DFT results

Compound  Space group  System  Method  Remark  Result
hexagonal Mg7 Sb1  P-6m2, no. 187  neutral Mg vacancy (site 3 of 3), 48 atoms/cell  DFT (LDA)  doubtful  density of states within about 0.4 eV of the Fermi energy 0.402 states/eV per atom
tetragonal Al1 N2 Ti1  I-42d, no. 122  Ga substitutional on Al, 1/8 substitution  HISS+SOC  doubtful: the cells may differ in a second way, such as a distortion that only some of them made, so their differences needn't come from the stated change  density of states within about 0.4 eV of the Fermi energy 0.045 states/eV per atom
cubic Ga4 Pt13 Y6  Im-3m, no. 229  Ir substitutional on Pt (6-fold site), 1/26 substitution  DFT-PBEsol  -  density of states within about 0.4 eV of the Fermi energy 0.343 states/eV per atom
cubic Cr1 Ru1 Ta2  Fm-3m, no. 225  Mn substitutional on Ru, 1/8 substitution  DFT-r2SCAN  -  density of states within about 0.4 eV of the Fermi energy 0.370 states/eV per atom
orthorhombic Nb2 Si6 Ti1  C222, no. 21  Al substitutional on Si (next to 4 Nb, 9 Si and 1 Ti), 1/24 substitution  DFT-PBEsol  -  density of states within about 0.4 eV of the Fermi energy 0.289 states/eV per atom
hexagonal Ag2 Al3 Ni1  P-6m2, no. 187  neutral native Al interstitial, 24 atoms/cell  rSCAN  -  density of states within about 0.4 eV of the Fermi energy 0.317 states/eV per atom
Se8 Sn1 Ta1 Zr2  -  neutral Se vacancy (site 4 of 8) in a sheet, 36 atoms/cell  DFT-PBEsol  -  density of states within about 0.4 eV of the Fermi energy 0.253 states/eV per atom
hexagonal Cu1 Ge1 Sr1  P63/mmc, no. 194  neutral native Sr interstitial, 24 atoms/cell  DFT-PBEsol  -  density of states within about 0.4 eV of the Fermi energy 0.475 states/eV per atom
tetragonal Co1 Fe6 Si1  P4/mmm, no. 123  Al substitutional on Si, 1/4 substitution  DFT-PBEsol  doubtful: the average over energy may be far from the value at the Fermi level itself, and can even change the other way  density of states within about 0.4 eV of the Fermi energy 0.889 states/eV per atom; spin polarisation in the vicinity of the Fermi level -8.10 %
rhombohedral Al3 Hf1 Pd4  R-3m, no. 166  Ta substitutional on Hf, 1/4 substitution  DFT-PBEsol  -  density of states within about 0.4 eV of the Fermi energy 0.471 states/eV per atom
B20 nickel monosilicide  P213, no. 198  Ti substitutional on Ni, 1/16 substitution  DFT-r2SCAN  doubtful: the average over energy may be far from the value at the Fermi level itself, and can even change the other way  density of states within about 0.4 eV of the Fermi energy 0.307 states/eV per atom
monoclinic Cu1 Ga3 Ti3  C2/m, no. 12  -  r²SCAN+SOC  -  density of states within about 0.4 eV of the Fermi energy 0.662 states/eV per atom
rhombohedral C5 Hf2 Mo1 Ti2  R-3m, no. 166  -  DFT-HSE06  -  density of states within about 0.4 eV of the Fermi energy 0.171 states/eV per atom
monoclinic Ir3 Ni4 Pt1 Si8  Pm, no. 6  neutral Ni vacancy (site 4 of 4), 32 atoms/cell  DFT-HSE06  -  density of states within about 0.4 eV of the Fermi energy 0.175 states/eV per atom
tetragonal Al6 Y1  P4/nbm, no. 125  neutral O interstitial defect, 28 atoms/cell  GAM  -  density of states within about 0.4 eV of the Fermi energy 0.303 states/eV per atom
FeIr6Ga5  C2/m  Ni substituting for Ir (next to 1 Fe and 7 Ga), 1 in 12  r²SCAN+rVV10  -  density of states within about 0.4 eV of the Fermi energy 0.362 states/eV per atom; spin polarisation in the vicinity of the Fermi level -12.09 %; net spin magnetic moment per cell 7.673 μ_B; largest local magnetic moment (spin contribution) 3.391 μ_B